formula  space group  theory  remark  result  experiment
orthorhombic lanthanum indium oxide  -  r²SCAN  -  high-frequency dielectric constant 4.48; ionic contribution to the dielectric constant 20.1; refraction index 2.12; refractive index anisotropy (Δn) 0.034; below-bandgap Fresnel reflectance 0.128; optical polarizability 9.03 Å³ per formula unit  -
beta-trilithium tantalate  C2/c, No. 15  r²SCAN  -  high-frequency dielectric constant 3.57; ionic contribution to the dielectric constant 13.8; refraction index 1.89; refractive index anisotropy (Δn) 0.108; below-bandgap Fresnel reflectance 0.095; optical polarizability 8.19 Å³ per formula unit  -
Fe(CO3)(O2)  P1, No. 1  HSE06  -  high-frequency dielectric constant 4.48; refraction index 2.12; refractive index anisotropy (Δn) 0.646; below-bandgap Fresnel reflectance 0.128; optical polarizability 9.57 Å³ per formula unit  -
Sr3Ca3As4P2  P-62m, No. 189  r2SCAN and r2SCAN+rVV10  -  high-frequency dielectric constant 7.37; ionic contribution to the dielectric constant 4.25; refraction index 2.71; refractive index anisotropy (Δn) 0.658; below-bandgap Fresnel reflectance 0.213; optical polarizability 53.6 Å³ per formula unit  -
Zn2Sn3O8  C2/m, No. 12  HSE06  -  high-frequency dielectric constant 3.71; refraction index 1.93; refractive index anisotropy (Δn) 0.134; below-bandgap Fresnel reflectance 0.100; optical polarizability 18.2 Å³ per formula unit  -
TlFeSe2  C2/m, No. 12  r2SCAN+rVV10 and HSE06  -  high-frequency dielectric constant 8.47; ionic contribution to the dielectric constant 12.7; refraction index 2.91; refractive index anisotropy (Δn) 0.335; below-bandgap Fresnel reflectance 0.239; optical polarizability 17.7 Å³ per formula unit  -
Sb2O3  Pccn  r²SCAN  -  high-frequency dielectric constant 4.77; refraction index 2.19; refractive index anisotropy (Δn) 0.197; below-bandgap Fresnel reflectance 0.138; optical polarizability 11.4 Å³ per formula unit; wavenumber of the highest-lying longitudinal polar phonon 714 cm^-1  refractive index 2.35 (orthorhombic, at 589 nm), size of the birefringence 0.17 (valentinite, single crystal)
In2F3  C2/m  r²SCAN  -  high-frequency dielectric constant 4.26; ionic contribution to the dielectric constant 17.8; refraction index 2.06; refractive index anisotropy (Δn) 0.199; below-bandgap Fresnel reflectance 0.121; optical polarizability 11.2 Å³ per formula unit  -
octalithium silicate  P63cm, No. 185  HSE06  -  high-frequency dielectric constant 2.57; refraction index 1.60; refractive index anisotropy (Δn) 0.007; below-bandgap Fresnel reflectance 0.054; optical polarizability 10.9 Å³ per formula unit  -
KMgPO4·6H2O  Pmn21, No. 31  HSE06  -  high-frequency dielectric constant 2.18; refraction index 1.48; refractive index anisotropy (Δn) 0.006; below-bandgap Fresnel reflectance 0.037; optical polarizability 15.4 Å³ per formula unit  -
Rb2P3  Fmmm, No. 69  r2SCAN and r2SCAN+rVV10  -  high-frequency dielectric constant 4.43; ionic contribution to the dielectric constant 2.52; refraction index 2.10; refractive index anisotropy (Δn) 0.308; below-bandgap Fresnel reflectance 0.127; optical polarizability 19.8 Å³ per formula unit  -
barium dysprosium niobate  Fm-3m, No. 225  r²SCAN  has imaginary modes  high-frequency dielectric constant 4.45; refraction index 2.11; refractive index anisotropy (Δn) 0.000; below-bandgap Fresnel reflectance 0.127; optical polarizability 19.3 Å³ per formula unit; wavenumber of the highest-lying longitudinal polar phonon 702 cm^-1  -
Bi6MnTe10  R-3m, No. 166  HSE06  -  high-frequency dielectric constant 20.8; refraction index 4.57; refractive index anisotropy (Δn) 0.798; below-bandgap Fresnel reflectance 0.410; optical polarizability 119 Å³ per formula unit  -
Ba2SrAl2As4  C2/m, No. 12  HSE06  -  high-frequency dielectric constant 8.54; refraction index 2.92; refractive index anisotropy (Δn) 0.241; below-bandgap Fresnel reflectance 0.240; optical polarizability 42.9 Å³ per formula unit  -
half-Heusler TiCoAs  -  HSE06  -  high-frequency dielectric constant 16.3; refraction index 4.03; refractive index anisotropy (Δn) 0.000; below-bandgap Fresnel reflectance 0.363; optical polarizability 8.60 Å³ per formula unit  -
WMo2O6  P42/mnm, No. 136  HSE06  -  high-frequency dielectric constant 7.73; refraction index 2.78; refractive index anisotropy (Δn) 0.048; below-bandgap Fresnel reflectance 0.222; optical polarizability 17.6 Å³ per formula unit  -
pyrochlore Tm2Mn2O7  -  HSE06  -  high-frequency dielectric constant 6.08; refraction index 2.47; refractive index anisotropy (Δn) 0.000; below-bandgap Fresnel reflectance 0.179; optical polarizability 17.7 Å³ per formula unit  -
pyrochlore yttrium ruthenate  -  PBEsol+U  -  high-frequency dielectric constant 7.21; ionic contribution to the dielectric constant 12.5; refraction index 2.68; refractive index anisotropy (Δn) 0.000; below-bandgap Fresnel reflectance 0.209; optical polarizability 20.8 Å³ per formula unit  -
Cu2CdSiTeS3  Cm, No. 8  HSE06  -  high-frequency dielectric constant 6.84; refraction index 2.62; refractive index anisotropy (Δn) 0.088; below-bandgap Fresnel reflectance 0.200; optical polarizability 26.6 Å³ per formula unit  -
BaMnAsF  P4/nmm, No. 129  PBEsol+U  -  high-frequency dielectric constant 6.82; ionic contribution to the dielectric constant 7.27; refraction index 2.61; refractive index anisotropy (Δn) 0.552; below-bandgap Fresnel reflectance 0.199; optical polarizability 13.7 Å³ per formula unit  -
YMgGaS4  Imma  HSE06  -  high-frequency dielectric constant 5.61; refraction index 2.37; refractive index anisotropy (Δn) 0.017; below-bandgap Fresnel reflectance 0.165; optical polarizability 21.9 Å³ per formula unit  -
Rb3NbS4  Pnma, No. 62  r2SCAN and r2SCAN+rVV10  -  high-frequency dielectric constant 3.57; ionic contribution to the dielectric constant 3.72; refraction index 1.89; refractive index anisotropy (Δn) 0.031; below-bandgap Fresnel reflectance 0.095; optical polarizability 27.7 Å³ per formula unit  -
InAlS2  C2/c, No. 15  r2SCAN and r2SCAN+rVV10  -  high-frequency dielectric constant 8.96; refraction index 2.99; refractive index anisotropy (Δn) 1.195; below-bandgap Fresnel reflectance 0.249; optical polarizability 16.5 Å³ per formula unit; wavenumber of the highest-lying longitudinal polar phonon 481 cm^-1  -
Ba3CuNb2O9  C2/m  HSE06  -  high-frequency dielectric constant 4.61; refraction index 2.15; refractive index anisotropy (Δn) 0.052; below-bandgap Fresnel reflectance 0.133; optical polarizability 26.8 Å³ per formula unit  -
ZnBe2S3  Fdd2  r²SCAN  -  high-frequency dielectric constant 5.14; ionic contribution to the dielectric constant 2.61; refraction index 2.27; refractive index anisotropy (Δn) 0.014; below-bandgap Fresnel reflectance 0.151; optical polarizability 13.3 Å³ per formula unit  -
BaV2O5  Pmmn, No. 59  HSE06  -  high-frequency dielectric constant 3.77; refraction index 1.94; refractive index anisotropy (Δn) 0.051; below-bandgap Fresnel reflectance 0.102; optical polarizability 13.3 Å³ per formula unit  -
AlRhO3  P63/mmc  r²SCAN  -  high-frequency dielectric constant 5.57; ionic contribution to the dielectric constant 4.51; refraction index 2.36; refractive index anisotropy (Δn) 0.502; below-bandgap Fresnel reflectance 0.164; optical polarizability 7.12 Å³ per formula unit  -
BaY6Si3B6O24F2  P3m1, No. 156  HSE06  -  high-frequency dielectric constant 3.09; refraction index 1.76; refractive index anisotropy (Δn) 0.034; below-bandgap Fresnel reflectance 0.075; optical polarizability 45.0 Å³ per formula unit  -
Sb4O5F2  P21/c, No. 14  r2SCAN and r2SCAN+rVV10  has imaginary modes  high-frequency dielectric constant 4.00; refraction index 2.00; refractive index anisotropy (Δn) 0.147; below-bandgap Fresnel reflectance 0.111; optical polarizability 23.1 Å³ per formula unit; wavenumber of the highest-lying longitudinal polar phonon 919 cm^-1  -
sodium scandium pyrophosphate  P21/c, No. 14  HSE06  -  high-frequency dielectric constant 2.57; refraction index 1.60; refractive index anisotropy (Δn) 0.014; below-bandgap Fresnel reflectance 0.054; optical polarizability 11.6 Å³ per formula unit  -
antifluorite potassium chloroplatinate  -  r2SCAN and r2SCAN+rVV10  has imaginary modes  high-frequency dielectric constant 3.32; ionic contribution to the dielectric constant 3.29; refraction index 1.82; refractive index anisotropy (Δn) 0.000; below-bandgap Fresnel reflectance 0.085; optical polarizability 23.5 Å³ per formula unit  refractive index 1.825 (at 589 nm)
Ta2Pt3Se8  Pbam, No. 55  r²SCAN  -  high-frequency dielectric constant 11.6; ionic contribution to the dielectric constant 2.61; refraction index 3.41; refractive index anisotropy (Δn) 0.312; below-bandgap Fresnel reflectance 0.299; optical polarizability 56.5 Å³ per formula unit  -